DFT results

According to r2SCAN+rVV10, In$_{2}$Ge$_{2}$ScGaTe$_{6}$ (C2) has a ΔE$_{f}$ of -0.4 eV atom⁻¹. According to HSE06, Pd2AgZn6 (P-62m) (remark: doubtful: it includes the strain energy of another functional's geometry) has a ΔE$_{f}$ of -0.3 eV atom⁻¹. At the PET-OMAD-S (machine-learned potential) level, ZnInAlSe$_{4}$ (I$\bar{4}$) shows a ΔE$_{f}$ of -0.7 eV atom⁻¹. According to r2SCAN+D3(BJ), GaSb$_{3}$SeTe$_{5}$ (Pm) has a ΔE$_{f}$ of -0.2 eV atom⁻¹. At the WC level, TaNiSi$_{4}$ (R$\bar{3}$m) (remark: doubtful: it includes the strain energy of another functional's geometry) shows a ΔE$_{f}$ of -0.3 eV atom⁻¹. According to r²SCAN, HfMoTiN3 (P-3m1) has a ΔE$_{f}$ of -1.3 eV atom⁻¹. According to OFR2, PtNiGeSi (Pmc2$_{1}$) has a ΔE$_{f}$ of -0.5 eV atom⁻¹. At the r²SCAN level, In$_{4}$AlN$_{4}$As (Imm2) shows a ΔE$_{f}$ of -0.2 eV atom⁻¹. At the BEEF-vdW level, Ti$_{3}$Zn$_{6}$SiGe$_{2}$ (C2/m) shows a ΔE$_{f}$ of -0.3 eV atom⁻¹. According to OFR2, Pd2AuCu (P4/mmm) (remark: doubtful: it includes the strain energy of another functional's geometry) has a ΔE$_{f}$ of -0.1 eV atom⁻¹. At the r2SCAN+SOC level, kesterite Ag$_{2}$ZnSiS$_{4}$ shows a ΔE$_{f}$ of -0.6 eV atom⁻¹. According to MACE-MPA-0 (machine-learned potential), MoGe$_{2}$ (P6$_{2}$22) has a ΔE$_{f}$ of -0.1 eV atom⁻¹.